First-principles data

amorphous SiO2 with 4.1 OH per nm², reaction O-H* + Hf(NMe2)4 → O-Hf(NMe2)3* + HNMe2 (Hf(NMe2)4 = tetrakis(dimethylamido)hafnium) at a full inhibitor layer of 2,2,6,6-tetramethyl-3,5-heptanedione (enol) (bound by Hthd + OH* → C11H19O2* + H2O; 1.4 per nm²), 1.45 nm² cell, gas at 10 Pa by transition-state theory on rev-vdW-DF2//r²SCAN+rVV10 (remark: not checked against measurements; from a constrained structure, not a true saddle; one patch of a glass that a learned potential made; the reference layer relaxed to a lower form; the slab has a lower form; with estimated vibrations) → Arrhenius activation energy of the reaction from the adsorbed state at 250 °C 1.29 eV, lg(k/s⁻¹) for the reaction starting from the adsorbed state, 250 °C -2.5, log10 of the reverse rate constant in s⁻¹ at 250 °C 5.4, lg of the reactive collision probability at the surface at 250 °C -15.3